Formula & Symmetry & Case & Method & Remark & Result \\
\hline
monoclinic ZrO$_{2}$ & P2$_{1}$/c & Ti atom occupying a Zr lattice site paired with a F atom occupying an O lattice site, charge +1, on the O site with 3 Zr at 2.05 to 2.16 Å, atom: Ti with 6 O at 1.88 to 2.29 Å and 1 F at 2.14 Å, part of the defect & r2SCAN ΔSCF & such values missed their lab check, which had only other elements & Ti 2p binding energy minus that of titanium substituting for zirconium in charge state 0 0.34 eV; initial-state term of ΔE$_{B}$(Ti 2p) (reference: Ti on the Zr site, defect charge 0) 0.32 eV; Ti 2p XPS shift due to final-state effects (referenced to titanium substituting for zirconium in the 0 charge state) 0.02 eV \\
4H-SiC & P6$_{3}$mc & interstitial Ti, 4H polytype, charge +4, atom: Ti with 6 C at 1.97 to 2.44 Å and 6 Si at 2.33 to 2.48 Å, part of the defect & PBEsol ΔSCF on r2SCAN geometries & such values missed their lab check, which had only other elements; less sure, as charge may have moved towards the hole & Ti 2p binding energy minus that of titanium substituting for silicon in charge state 0 1.66 eV \\